Calculated properties

Crystal & Symmetry & Method & Result & observed \\
\hline
MgPuN2 & C2/m & HSE06 & calculated least direct gap 1.96 eV & - \\
Mo4Li2O13 & P-1 & r²SCAN & nearest neighbours (Mo–O) 1.68 Å; nearest neighbours (Li–O) 1.90 Å & - \\
Zn4Cu4Sr3 & C2/m & r²SCAN & plasma frequency 4.62 eV; rms Fermi velocity 5.91 ×10⁵ m/s; resistivity times mean free path 14.6 ×10⁻¹⁶ Ω m²; lowest plasma frequency 4.10 eV; highest plasma frequency 4.95 eV; resistivity times mean free path along best axis 12.4 ×10⁻¹⁶ Ω m² & - \\
MoFe3 & Fm-3m & r²SCAN & mean Bader charge (Mo) 0.29 e; mean Bader charge (Fe) -0.10 e & - \\
Ca6BiO8 & Fm-3m & r²SCAN & electrons per atom (filled shells, Bi 6s) 1.4; band centre from the Fermi level (filled shells, Bi 6s) -9.69 eV; electrons per atom (filled shells, Bi 6p) 1.4; band centre from the Fermi level (filled shells, Bi 6p) -5.21 eV; electrons per atom (filled shells, O 2p) 5.3; band centre from the Fermi level (filled shells, O 2p) -3.40 eV & - \\
Ba2PdSn3 & Fmmm & r²SCAN & colour CIELAB (L*) 70; colour CIELAB (a*) -1; colour CIELAB (b*) 1; colour CIELAB (C*) 2 & - \\
Pd3NiCr & C2/c & r²SCAN & electrons per atom (filled shells, Cr 3d) 4.9; band centre from the Fermi level (filled shells, Cr 3d) -1.87 eV; electrons per atom (filled shells, Ni 3d) 8.7; band centre from the Fermi level (filled shells, Ni 3d) -1.97 eV; electrons per atom (filled shells, Pd 4d) 9.3; band centre from the Fermi level (filled shells, Pd 4d) -3.01 eV & - \\
C40H28N2NiO6 & P-1 & r2SCAN+rVV10 & nearest neighbours (H–C) 1.08 Å; nearest neighbours (C–O) 1.26 Å; nearest neighbours (N–C) 1.34 Å; nearest neighbours (C–C) 1.38 Å; nearest neighbours (Ni–O) 2.04 Å & - \\
Ni(NO3)2·2H2O & P2_1/c & r2SCAN+U+rVV10 & mean Bader basin volume (Ni) 8.8 Å³; mean Bader basin volume (N) 5.5 Å³; mean Bader basin volume (H) 1.9 Å³; mean Bader basin volume (O) 13.5 Å³ & - \\
Cd2SrF6 & P-31m & r²SCAN & distance to the next valence band 0.00 eV & - \\
SrCoPoO5 & C2/c & HSE06 & sizes of the largest moments within atomic spheres (Co) 2.48 μB & - \\
Sn3Ni8Mn5 & R-3m & r²SCAN & states at the Fermi level 0.56 per eV per atom & - \\
PuAuBaS3 & Cmcm & r²SCAN & sizes of spin moments (with spin-orbit coupling, Pu) 4.56 μB; net spin moment (with spin-orbit coupling) 4.84 μB per formula unit & - \\
ordered PtIn0.5Al0.5 & P6_3/mmc & r²SCAN & interband ε2 (0.5 eV) 20; interband ε2 (0.75 eV) 22; interband ε2 (1 eV) 11; interband ε2 (1.25 eV) 15; interband ε2 (1.5 eV) 19; interband ε2 (2 eV) 19 & - \\
AlPO4 & P-1 & HSE06 & calculated band gap 7.53 eV & AlPO4 (phase not stated): optical gap 8.1 eV \\
SnAlZr4C2 & P-6m2 & r²SCAN & electrons per atom (filled shells, Sn 5p) 2.8; band centre from the Fermi level (filled shells, Sn 5p) -3.01 eV; electrons per atom (filled shells, C 2p) 3.3; band centre from the Fermi level (filled shells, C 2p) -3.29 eV & - \\